First-principles data

compound; space group; system; theory; remark; result
GaAs; #216; P substituting for As at the Ga core of the Lomer edge dislocation, Burgers vector 1/2⟨110⟩, line along ⟨110⟩, glide plane (001), core structure: 5/7 ring, one defect per 16.0 Å of line; DFT (r2SCAN); "this method missed its lab check in Si; the crystal between the cell's cores is strongly sheared"; "defect–dislocation binding energy at E_F = E_V + 0.24 eV, positive for attraction 0.20 eV; defect–dislocation binding energy at E_F = E_V + 0.37 eV, positive for attraction 0.20 eV"
Si; #227; interstitial magnesium atom at a 90° Shockley partial dislocation, Burgers vector 1/6⟨112⟩, line along ⟨110⟩, glide plane (111), core structure: glide set, with the single-period reconstruction, one defect per 15.4 Å of line; DFT (r2SCAN); "this method missed its lab check; the clean core has a lower form, which was corrected for"; "defect–dislocation binding energy at midgap E_F, q = +1 at the core and q = +2 in the bulk, positive for attraction 0.91 eV; dislocation binding energy of the defect with charge +2, positive if attractive 0.73 eV; dislocation binding energy of the defect with charge +1, positive if attractive 1.10 eV"